{"formula": "Hf2ZrS5Se", "sg": "P3m1", "xc": "DFT (LDA)", "remark": "doubtful: the gap is so narrow that the bands may be inverted", "conduction-band effective mass [mₑ]": 0.51}
{"formula": "BiNbO4", "sg": "Cmc21", "case": "-2% uniaxial strain along [100]", "xc": "DFT (r2SCAN)", "remark": "doubtful", "conduction-band effective mass [mₑ]": 1.00}
{"formula": "Sr2Bi2O7", "sg": "No. 12", "case": "using the Sr2V2O7 cell parameters", "xc": "DFT (r2SCAN)", "conduction-band effective mass [mₑ]": 0.40}
{"formula": "PbCdSe2", "sg": "No. 186", "xc": "DFT-PBEsol", "conduction-band effective mass [mₑ]": 0.26}